When an H atom (of a hydroxyl; nearest O at 1.022 and 1.54 Å; its O has Ga at 1.95 Å (which has 3 O), Zn at 2.26 Å (4 O), In at 2.35 Å (5 O)) at interstitial H (charge -1; as a hydroxyl; nearest metals Zn at 2.3 Å, Ga at 2.3 Å, Zn at 2.6 Å, Zn at 2.7 Å and In at 2.7 Å) in amorphous In-Ga-Zn oxide (In:Ga:Zn = 4:2:3) is calculated with LAK on r²SCAN geometries (remark: such values missed their lab check, which had only other elements; a learned potential made the glass; metals trap two of the electrons, and in HSE06 such forms are almost never as stable as charge +1), the C_Q(²H) is 0.143 MHz and the quadrupole asymmetry parameter η is 0.04.

When the reactant complex of the gas-phase reaction Si(OCH3)3(CH2CH2CH3) + cyclo[NHSiH2NHSiH2] → Si(OCH3)2(CH2CH2CH3)(cyclo[NSiH2NHSiH2]) + CH3OH (singlet; second reactant: a molecular model of a silazane ring of two Si; surface modeled: silicon nitride) is calculated with ωB97X-D3(BJ) (remark: a structure keeps a stray imaginary mode), the S − S(separated reactants) at 298 K and 1 bar is -154.7 J/(mol K).

We ran transition-state theory on rev-vdW-DF2//r²SCAN+rVV10 on the reaction Si2H6(g) → SiH3* + SiH3* (dissociative adsorption) at the two atoms of one dimer (bare Si and bare Si) on otherwise H-covered Si0.75Ge0.25(001)-2×1, strained to the lattice of Si (−1.0%) (2.36 nm² cell) (remark: r2SCAN+rVV10 missed its lab check on barriers; one random arrangement of the alloy) and found that its log10 of the surface reaction rate constant in s⁻¹, starting from the adsorbed state, at 800 °C is 10.4 and its log10 of the surface reaction rate constant in s⁻¹, starting from the adsorbed state, at 1000 °C is 10.8.

We ran r²SCAN+rVV10 on trimethylindium adsorbed on a full inhibitor layer of (dimethylamino)trimethylsilane (bound by SiMe3(NMe2) → SiC5H14N* + ½ H2; 2.0 per nm²) on bare Mo(110) (1.54 nm² cell) (remark: not checked against measurements) and found that its molecular ΔE_ads (negative for binding) is -0.51 eV.